DFT results

HfPtGe (space group Pnma)
functional: r2SCAN meta-GGA
volume: 17 Å³/atom

monoclinic AlNbO4, Ir replacing Nb (IrNb), 25% Ir doping
functional: MS2
net spin moment of the cell: 2 μB
largest spin moment on one atom: 1.031 μB

Cs3RbRhO4 (space group Cm)
functional: DFT (PBEsol)
net moment: 0.3 μB/atom

Y5PtTe4 (space group I4/mmm), (110) face, 11.9 Å thick layer
functional: vdW-DF-cx
work function: 3.0 eV